DFT results

We ran rev-vdW-DF2 on EtI adsorbed on W(110), with half a layer of O in threefold hollows (2×1) (molecular adsorbate, areal density 0.88 nm⁻²) (remark: not checked against measurements) and found that its adsorption energy E_ads (negative = exothermic) is -0.83 eV.